Calculated properties

According to vdW-DF-C09, In2Ga2SSe3 [Pm] (-3.6% biaxial strain in the (001) plane) has a mean electron mass of 0.19 m_e. According to SCAN, CsClF2 [R-3m] has a mean electron mass of 1.61 m_e. According to vdW-DF-cx, ordered MgS₀.₂₅Se₀.₇₅ [Amm2] has a mean electron mass of 0.21 m_e. At the HLE17 level, NOSb [I2₁2₁2₁] (uniaxially strained by -4.5% along [001]) shows a mean electron mass of 0.70 m_e. According to r2SCAN+D3(BJ), C₃H₅N₃O₈ [Cmc2₁] ((001) in-plane biaxial strain of -0.5%) (remark: doubtful) has a mean electron mass of 6.59 m_e. At the WC level, B-O₅V₂ shows a mean electron mass of 1.19 m_e. At the HSE level, CsI₃Li₂ [P-4m2] shows a mean electron mass of 0.32 m_e. According to r²SCAN, Cd₂O₈Zr₃ [C2/m] ((010) in-plane biaxial strain of +0.5%) has a mean electron mass of 0.49 m_e. According to r2SCAN+SOC, AlCuHgTe₃ [Cm] has a mean electron mass of 0.07 m_e. According to SOGGA, RbKLiAs [P21/m] has a mean electron mass of 0.14 m_e. At the AM05 level, Mg₄S₇SeZn₄ [P3m1] shows a mean electron mass of 0.20 m_e. According to HSE, AsBeNa [P4/nmm] (remark: doubtful: two programs disagree under PBEsol) has a mean electron mass of 0.45 m_e. According to HSE, Rb3TaSeTe3 [R3m] has a mean electron mass of 0.96 m_e. According to GGA-PBEsol, OSb₂Sr₄ [I4mm] has a mean electron mass of 0.20 m_e. At the rVV10 level, C₂H₆N₄Se₂ [P2₁/c] (at 1.5 GPa) shows a mean electron mass of 2.63 m_e. At the HSE06+D3 level, Xe [Fm-3m] shows a mean electron mass of 0.45 m_e. According to DFT-LDA, Sr3Al2O6 [I4/mmm] (-1.2% biaxial strain in the (100) plane) has a mean electron mass of 0.56 m_e. According to r²SCAN, HfS₈Sn₂Zr [C2/m] ((001) in-plane biaxial strain of -2.4%) has a mean electron mass of 0.43 m_e. According to GGA-PBEsol, tetragonal CsAuBr3 perovskite [I4/mmm] (-1.6% biaxial strain in the (001) plane) (remark: doubtful: the gap is so narrow that the bands may be inverted) has a mean electron mass of 0.08 m_e. According to HSE06+D3(BJ), C₅H₅BrClN [Pca2₁] (at 1 GPa) has a mean electron mass of 2.77 m_e. At the HSE level, O₃Sb₂ [P-42₁c] shows a mean electron mass of 0.45 m_e. According to r²SCAN, Mg₃Pb₂S₄Se₂Zn [P1] ((001) in-plane biaxial strain of -0.75%) has a mean electron mass of 0.61 m_e. According to TASK, AlAsSSe₃ [P1] has a mean electron mass of 0.74 m_e. According to r²SCAN, BaCdNH [P63mc] has a mean electron mass of 0.26 m_e. At the r2SCAN+D3(BJ) level, C₂H₁₂N₁₂O₄ [C2/c] (at 2 GPa) (remark: doubtful: two programs disagree under rVV10) shows a mean electron mass of 7.25 m_e. According to mTASK, Na2SiAsP [Ima2] has a mean electron mass of 0.79 m_e. At the HSE level, AgBr₆RbSi [P312] shows a mean electron mass of 0.69 m_e. According to GGA-PBEsol, YAgSSe [P21] (at 4 GPa) has a mean electron mass of 0.47 m_e. At the HSE level, Ba₂O₃Zn [Immm] (uniaxially strained by +1% along [100]) shows a mean electron mass of 0.62 m_e. At the r2SCAN+D3(BJ)-ATM level, 4H-CGe (uniaxially strained by -3% along [0001]) shows a mean electron mass of 0.34 m_e. According to r²SCAN, Ge₂Pt₃SiTi₃ [Imm2] ((001)-plane biaxial strain: +1.6%, cell clamped out of plane) (remark: doubtful) has a mean electron mass of 0.58 m_e. At the rev-vdW-DF2 level, AlGePS [P3m1] (at the lattice parameters of AlPSiS) shows a mean electron mass of 0.45 m_e.